First-principles data

crystal	system	theory	remark	result
low-density a-InGaZnO4 model with ρ = 4.75 g·cm⁻³	O atom (bonded to 1 In and 2 Ga; 2.89 Å from the defect) at interstitial H (charge -1; as H on metal; nearest metals Ga at 1.6 Å, Ga at 2.0 Å, Ga at 2.8 Å, Zn at 3.3 Å and In at 3.4 Å)	r2SCAN	such values missed their lab check; a learned potential made the glass; usually not the lowest form at this charge	quadrupole coupling C_Q of ¹⁷O 4.81 MHz; field-gradient asymmetry η 0.31
amorphous In-Zn-O with In:Zn = 1:3	O atom (bonded to 1 In and 3 Zn; 3.72 Å from the defect) at interstitial H (charge +1; as a hydroxyl; nearest metals Zn at 2.4 Å, Zn at 2.4 Å, Zn at 2.4 Å, In at 2.5 Å and In at 2.7 Å)	LAK on r²SCAN geometries	such values missed their lab check; a learned potential made the glass	quadrupole coupling C_Q of ¹⁷O 1.89 MHz
In2O3 in the amorphous phase	O atom (bonded to 4 In; 3.26 Å from the defect) (the higher in coupling of 2 such) at an O vacancy (charge +2; the missing O was bonded to 4 In; nearest metals In at 2.2 Å, In at 2.5 Å, In at 2.9 Å, In at 3.0 Å and In at 3.6 Å)	LAK on r²SCAN geometries	such values missed their lab check; a learned potential made the glass	quadrupole coupling C_Q of ¹⁷O 2.91 MHz
a-InGaZnO (In:Ga:Zn = 4:1:1)	O atom (bonded to 3 In; 3.14 Å from the defect) at an O vacancy holding two H (charge +2; as one H on metal and a hydroxyl; the missing O was bonded to 3 In and 1 Ga; nearest metals In at 2.2 Å, In at 2.2 Å, In at 2.3 Å, Ga at 2.4 Å and In at 3.1 Å)	HSE06 on r²SCAN geometries	such values missed their lab check; a learned potential made the glass	quadrupole coupling C_Q of ¹⁷O 5.78 MHz
amorphous Ga-Zn-O with Ga:Zn = 1:2	O atom (bonded to 1 Ga and 2 Zn; 3.72 Å from the defect) at interstitial H (charge +1; as a hydroxyl; nearest metals Zn at 2.3 Å, Zn at 2.4 Å, Ga at 2.5 Å, Zn at 2.5 Å and Zn at 2.6 Å)	LAK on r²SCAN geometries	such values missed their lab check; a learned potential made the glass	quadrupole coupling C_Q of ¹⁷O 4.28 MHz
amorphous Ga-Zn oxide (Ga:Zn = 5:1)	O atom (bonded to 2 Ga and 2 Zn at 1.87 to 2.47 Å), defect-free, quenched sample 1	r²SCAN with semicore states	such values missed their lab check; a learned potential made the glass	quadrupole coupling C_Q of ¹⁷O -4.62 MHz
amorphous In-Ga oxide (In:Ga = 1:5)	O atom (bonded to 2 In and 2 Ga; 2.66 Å from the defect) at interstitial H (charge -1; as H on metal; nearest metals Ga at 1.7 Å, In at 2.3 Å, Ga at 2.5 Å, In at 2.8 Å and In at 3.1 Å)	LAK on r²SCAN geometries	such values missed their lab check; a learned potential made the glass; usually not the lowest form at this charge	quadrupole coupling C_Q of ¹⁷O -2.19 MHz
a-InGaZnO (In:Ga:Zn = 5:1:6)	O atom (bonded to 2 In and 2 Zn; to 2 In and 1 Zn without the defect; 3.09 Å from the defect) at an O vacancy (charge 0; the missing O was bonded to 2 In, 1 Ga and 1 Zn; nearest metals Ga at 1.6 Å, In at 1.8 Å, Zn at 2.3 Å, In at 2.7 Å and In at 3.5 Å)	HSE06 on r²SCAN geometries	such values missed their lab check; a learned potential made the glass	quadrupole coupling C_Q of ¹⁷O -4.35 MHz
a-InGaZnO (In:Ga:Zn = 1:4:1)	O atom (bonded to 2 Ga and 1 Zn; 2.93 Å from the defect) at interstitial H (charge -1; as H on metal; nearest metals Ga at 1.6 Å, Ga at 2.5 Å, In at 2.7 Å, Ga at 2.9 Å and Ga at 3.4 Å)	LAK on r²SCAN geometries	such values missed their lab check; a learned potential made the glass; usually not the lowest form at this charge	quadrupole coupling C_Q of ¹⁷O 4.90 MHz
amorphous In-Ga-Zn oxide (In:Ga:Zn = 2:3:1)	O atom (bonded to 1 In and 2 Ga at 1.84 to 2.14 Å), defect-free, quenched sample 1	HSE06 on r²SCAN geometries	such values missed their lab check; a learned potential made the glass	quadrupole coupling C_Q of ¹⁷O 6.20 MHz
a-InGaZnO (In:Ga:Zn = 4:2:3)	O atom (bonded to 2 In and 1 Ga; 2.79 Å from the defect) at interstitial H (charge -1; as H on metal; nearest metals In at 1.8 Å, Zn at 2.3 Å, In at 2.8 Å, Zn at 3.0 Å and Zn at 3.1 Å)	LAK on r²SCAN geometries	such values missed their lab check; a learned potential made the glass; usually not the lowest form at this charge	quadrupole coupling C_Q of ¹⁷O 4.27 MHz
a-InGaZnO (In:Ga:Zn = 2:1:1)	O atom (bonded to 2 In and 1 Ga; 2.96 Å from the defect) at an O vacancy (charge 0; the missing O was bonded to 3 In and 1 Ga; nearest metals In at 1.8 Å, Ga at 1.9 Å, In at 2.6 Å, In at 3.4 Å and In at 3.6 Å)	HSE06 on r²SCAN geometries	such values missed their lab check; a learned potential made the glass	quadrupole coupling C_Q of ¹⁷O 2.85 MHz